Simulation summary

compound; case; theory; remark; result
rock salt GaN with Mg on 8.33% of the cation sites and Hf on 8.33% of the cation sites; stress-free, one quasi-random Ga40Mg4Hf4N48 cell; HSE06 on r2SCAN+rVV10 geometries; this method missed its lab check; computed bandgap (counting any defect levels) 2.4 eV
Si2H6 on a free-standing MoS2 monolayer; coverage 0.72 per nm², intact; r2SCAN+rVV10; some Bader basins are ill defined; adsorbate net charge from Bader analysis 0.00 e
gas-phase reaction SiCl3(CH2CH2CH3) + SiF(OSiH3)3 → SiFCl2(CH2CH2CH3) + SiCl(OSiH3)3; "second reactant: a molecular model of a fluoride; surface modeled: silica"; ωB97X-D3(BJ); -; "activation entropy ΔS‡ at 298 K and 1 bar for the singlet pathway from isolated reactants -216.2 J/(mol K); ΔE_ZPE (singlet TS minus separated reactants) 4.2 kJ/mol"
α-cristobalite SiO2(101) slab bearing 4.9 single silanols (≡Si-OH) per square nanometer of surface; "band of the Si-O stretch of OH bonded to Si (mixed with the bend of OH bonded to Si; motion of the slab's own bonds; 5 modes per cell) at the reacting site before the step O-H* + HfBr4 → O-HfBr3* + HBr, 1.6 nm² cell"; DFT (PBEsol); not checked against measurements; integrated IR absorption intensity per cell, polarised along the surface normal 270 km/mol
single Ir adatom at a B-type step on Ir(111) with Ta in every other edge site; -; DFT (PBEsol); "the same calculation in r2SCAN+rVV10 missed its lab check on metal adatoms; the added element's arrangement is assumed"; ΔE_ads at the bottom of the step, from the free atom (negative for exothermic adsorption) -7.622 eV
zinc blende boron nitride; O_N defect, charge 0, spin 1/2, about Td symmetry, nucleus: N with 4 B at 1.56 Å, 2.92 Å from the atom with the most spin, mean of 24 alike; PBEsol on HSE06 geometries; "this charge is never the stable one; may not be the lowest state of this charge; not fully relaxed; the cell is far too small for this state"; "¹⁴N isotropic hyperfine coupling constant 1.64 MHz; b(¹⁴N) in A∥ = a + 2b -0.02 MHz; e²Qq/h (¹⁴N) 0.04 MHz; spin density integrated over the atom's Voronoi cell 0.002 electrons"
clean (2 × 1) Si(001) surface; gain peak (mostly the Si-H stretch of SiH bonded to C and two Si) in the infrared difference spectrum (after less before, reacting groups only, field normal to the surface, 20 cm-1 line width) of the step SiH4(g) → SiH3* + H* (at the two atoms of one dimer (bare Si and bare C)), 2.4 nm² cell; r2SCAN+rVV10; "the structure has an imaginary mode, so may not be a minimum; the product may have lower forms"; vibrational frequency in the harmonic approximation 2169 1/cm
delta-titanium mononitride; Cr_Ti defect; RPBE; not checked against measurements; "relaxation volume -1.4 Å3; local moment of the impurity atom 2.1 μ_B; defect-induced change in total magnetic moment 1.8 μ_B; dE_f/dε for biaxial strain in the (001) plane, tension positive 35 meV/%; strain derivative of the defect formation energy under uniaxial tension along [100] 14 meV/%"